First-principles data

| Crystal | Space group | Case | Functional | Result |
|---|---|---|---|---|
| CuHf2Bi3 | P-4m2 | - | PET-OMat-S (machine-learned potential) | frequency of the lowest Γ-point optical mode (negative values denote imaginary frequencies) 48.33 cm-1 |
| Zn3MgTe4 | R3m, no. 160 | - | MACE-MPA-0+D3(BJ) (machine-learned potential) | frequency of the lowest Γ-point optical mode (negative values denote imaginary frequencies) 29.27 cm-1 |
| Ni5Hf | Cmmm, no. 65 | +3% biaxial strain parallel to (100), zero out-of-plane strain | PBEsol | frequency of the lowest Γ-point optical mode (negative values denote imaginary frequencies) 120.6 cm-1 |
| Sn3ZrS7Se | P3m1, no. 156 | +3.38% shear deformation between [11-20] and [1-100] | r2SCAN+D3(BJ) | frequency of the lowest Γ-point optical mode (negative values denote imaginary frequencies) 17.95 cm-1 |
| Ti4CoPd | P4/mmm | - | r2SCAN | frequency of the lowest Γ-point optical mode (negative values denote imaginary frequencies) 111.6 cm-1 |
| SnCdNaKS4 | I-4, no. 82 | - | r2SCAN | frequency of the lowest Γ-point optical mode (negative values denote imaginary frequencies) 71.28 cm-1 |
| Cd6SSe2Te3 | Pm, no. 6 | - | MACE-MPA-0 (machine-learned potential) | frequency of the lowest Γ-point optical mode (negative values denote imaginary frequencies) 27.30 cm-1 |
| Al6Fe3Ti2Hf | Imm2, no. 44 | constrained to the HfTi2Ru3Al6 lattice | r2SCAN | frequency of the lowest Γ-point optical mode (negative values denote imaginary frequencies) 88.84 cm-1 |
| V2Hf2CN2 | Imm2, no. 44 | - | PET-OMat-S (machine-learned potential) | frequency of the lowest Γ-point optical mode (negative values denote imaginary frequencies) 134.9 cm-1 |
| CaMgRh2O2 | Fmmm | - | PBEsol | frequency of the lowest Γ-point optical mode (negative values denote imaginary frequencies) -175.5 cm-1 |
| Ga3ZnCa | I-4m2, no. 119 | - | PET-OMat-S (machine-learned potential) | frequency of the lowest Γ-point optical mode (negative values denote imaginary frequencies) 54.45 cm-1 |
| GaAg2BSSe3 | P1, no. 1 | +2% biaxial strain parallel to (001), zero out-of-plane strain | r2SCAN | frequency of the lowest Γ-point optical mode (negative values denote imaginary frequencies) 26.15 cm-1; average high-frequency dielectric constant 7.626; zero-frequency electronic refractive index (directional average) 2.761 |